The (1 1 0) face of yttrium scandium nitride YScN2 in P4/mmm (film thickness 7.1 Å) was studied in DFT (PBE), where its mean nearest-neighbour (NN) spacing equals 2.273 angstrom, its height difference between the highest and lowest nuclei in the film equals 4.783 angstrom and its closest atom–atom distance equals 2.182 angstrom. Within PBE+D3(BJ), a nanosheet of ordered GaTe0.5Se0.5 in R3m (2L) is found to have a mean nearest-neighbour (NN) spacing of 2.518 angstrom, a thickness between the outermost atoms of 13.01 angstrom and an average layer spacing d_avg of 8.097 angstrom. Within PBE+D3(BJ), a nanosheet of ReSTe in P63mc (2L) is found to have a mean nearest-neighbour (NN) spacing of 2.502 angstrom, a thickness between the outermost atoms of 10.18 angstrom and an average layer spacing d_avg of 6.634 angstrom. Within DFT (PBE), the (11-20) face of In4NP2As in R3m (film thickness 6.1 Å) is found to have a mean nearest-neighbour (NN) spacing of 2.414 angstrom, a height difference between the highest and lowest nuclei in the film of 4.927 angstrom and a closest atom–atom distance of 2.095 angstrom. The (11-20) face of GeSiCSn in P3m1 (film thickness 5.6 Å) was studied in DFT (PBE), where its mean nearest-neighbour (NN) spacing equals 2.063 angstrom, its height difference between the highest and lowest nuclei in the film equals 4.730 angstrom and its closest atom–atom distance equals 1.779 angstrom. Within r2SCAN meta-GGA, the (1 0 0) face of theta-Al2O3 (film thickness 5.8 Å) is found to have a mean nearest-neighbour (NN) spacing of 1.782 angstrom, a height difference between the highest and lowest nuclei in the film of 3.883 angstrom and a closest atom–atom distance of 1.764 angstrom. A nanosheet of ordered GaSe0.875S0.125 in Cm (2L) was studied in PBE+D3(BJ), where its mean nearest-neighbour (NN) spacing equals 2.446 angstrom, its thickness between the outermost atoms equals 12.80 angstrom and its average layer spacing d_avg equals 7.936 angstrom. The (101) surface of CoNiSi4 in P4/mmm (12.4 Å film) was studied in DFT (PBE), where its mean nearest-neighbour (NN) spacing equals 2.305 angstrom, its height difference between the highest and lowest nuclei in the film equals 10.72 angstrom and its closest atom–atom distance equals 2.273 angstrom. Within PBE+D3(BJ), a sheet of WS2 in P63/mmc (1 layer) is found to have a mean nearest-neighbour (NN) spacing of 2.411 angstrom, a thickness between the outermost atoms of 3.152 angstrom and a lattice parameter along the a axis of 3.159 angstrom. Within DFT (PBEsol), the (100) surface of Ni2GeSi in P21 (4.6 Å film) is found to have a mean nearest-neighbour (NN) spacing of 2.331 angstrom, a height difference between the highest and lowest nuclei in the film of 3.204 angstrom and a closest atom–atom distance of 2.272 angstrom. The (10-10) face of NiAs-type TiS (film thickness 11.3 Å) was studied in DFT (PBE), where its mean nearest-neighbour (NN) spacing equals 2.421 angstrom, its height difference between the highest and lowest nuclei in the film equals 10.47 angstrom and its closest atom–atom distance equals 2.341 angstrom. The (1 0 0) face of Ag3Cd intermetallic in Pnnm (film thickness 10.0 Å) was studied in DFT (PBEsol), where its mean nearest-neighbour (NN) spacing equals 2.854 angstrom, its height difference between the highest and lowest nuclei in the film equals 8.736 angstrom and its closest atom–atom distance equals 2.821 angstrom.